Computed values

DFT-r2SCAN gives AgMgAlF6 (space group P-31c, trigonal) a mean Bader effective charge QB of Ag of 0.84 e, a mean Bader effective charge QB of Mg of 1.79 e, a mean Bader effective charge QB of Al of 2.63 e and a mean Bader effective charge QB of F of -0.88 e.
DFT-r2SCAN predicts that Sc2InIO8 (space group Cmmm) has a mean Bader effective charge QB of Sc of 2.15 e, a mean Bader effective charge QB of In of 2.02 e, a mean Bader effective charge QB of I of 3.71 e and a mean Bader effective charge QB of O of -1.25 e.
DFT-r2SCAN predicts that La2Pt4InSn (space group P-3m1, trigonal) has a mean Bader effective charge QB of La of 1.64 e, a mean Bader effective charge QB of Pt of -1.11 e, a mean Bader effective charge QB of In of 0.61 e and a mean Bader effective charge QB of Sn of 0.54 e.
DFT-r2SCAN predicts that LiAgS (space group Cmme, orthorhombic) has a mean Bader effective charge QB of Li of 0.89 e, a mean Bader effective charge QB of Ag of 0.30 e and a mean Bader effective charge QB of S of -1.19 e.